First-principles data

## orthorhombic Fr₂PtSb in No. 38, 121Sb Mössbauer effect
r2SCAN+rVV10 results
mean IS (vs. InSb): 0.70 mm/s

## rhombohedral Mg₆Sb₅ in No. 167, 121Sb Mössbauer effect
r2SCAN+rVV10 results
mean IS (vs. InSb): 0.69 mm/s

## trigonal HfTi₃Sb₂As₂ in No. 156, 121Sb Mössbauer effect
r2SCAN results
mean IS (vs. InSb): 1.23 mm/s

## orthorhombic MgSb₂H₂F₁₄ in No. 62, 121Sb Mössbauer effect
r2SCAN results
mean IS (vs. InSb): 9.95 mm/s

## orthorhombic BaMgSnSb₂ in No. 36, 121Sb Mössbauer effect
r2SCAN+rVV10 results
mean IS (vs. InSb): 0.32 mm/s

## orthorhombic ScNbCo₂Sb₂ in No. 31, 121Sb Mössbauer effect
r2SCAN results
mean IS (vs. InSb): 2.84 mm/s

## monoclinic Ba₂Ca₃Sb₄ in No. 14, 121Sb Mössbauer effect
r2SCAN+rVV10 results
mean IS (vs. InSb): 0.89 mm/s

## trigonal Sr₃Mn₂Cu₂Sb₄ in No. 164, 121Sb Mössbauer effect
r2SCAN+rVV10 results
mean IS (vs. InSb): 1.80 mm/s

## orthorhombic TbSb₂ in No. 64, 121Sb Mössbauer effect
r2SCAN+rVV10 results
mean IS (vs. InSb): -0.40 mm/s

## tetragonal Hf₂ZrPd₄Sb₄ in No. 121, 121Sb Mössbauer effect
r2SCAN results
mean IS (vs. InSb): 1.82 mm/s

## tetragonal Sr₂RhPd₄Sb₃ in No. 115, 121Sb Mössbauer effect
r2SCAN results
mean IS (vs. InSb): 1.25 mm/s

## monoclinic Cs₄Sb₂Se₅ in No. 8, 121Sb Mössbauer effect
r2SCAN+rVV10 results
mean IS (vs. InSb): -2.47 mm/s

## monoclinic SrAg₃Sb₂ in No. 12, 121Sb Mössbauer effect
r2SCAN+rVV10 results
mean IS (vs. InSb): 0.50 mm/s

## tetragonal Ag₂Sb₃Te₃Se₂ in No. 139, 121Sb Mössbauer effect
r2SCAN+rVV10 results
mean IS (vs. InSb): -5.00 mm/s

## monoclinic BaSb₂Se₄ in No. 14, 121Sb Mössbauer effect
r2SCAN+rVV10 results
mean IS (vs. InSb): -5.40 mm/s

## La2Pd12Sb7 in P-3, 121Sb Mössbauer spectrum
r2SCAN results
mean IS (vs. InSb): 1.51 mm/s

## triclinic Rb₂Sb₂Te₃S in No. 1, 121Sb Mössbauer effect
r2SCAN+rVV10 results
mean IS (vs. InSb): -4.18 mm/s

## Sb3Se4 in C2/m, 121Sb Mössbauer spectrum
r2SCAN+rVV10 results
mean IS (vs. InSb): -6.20 mm/s

## tetragonal La₂PdPt₃Sb₄ in No. 115, 121Sb Mössbauer effect
r2SCAN results
mean IS (vs. InSb): 0.86 mm/s

## LaMgSb2 in P4/nmm, 121Sb Mössbauer spectrum
r2SCAN+rVV10 results
mean IS (vs. InSb): 0.06 mm/s

## rhombohedral SbSCl₉ in No. 166, 121Sb Mössbauer effect
r2SCAN+rVV10 results
mean IS (vs. InSb): 4.67 mm/s

## monoclinic FeRhSb₆ in No. 12, 121Sb Mössbauer effect
r2SCAN results
mean IS (vs. InSb): -0.61 mm/s

## orthorhombic LaVSb₃ in No. 57, 121Sb Mössbauer effect
r2SCAN+rVV10 results
mean IS (vs. InSb): -0.14 mm/s

## La2Ir4GeSb3 in P-4m2, 121Sb Mössbauer spectrum
r2SCAN results
mean IS (vs. InSb): 2.56 mm/s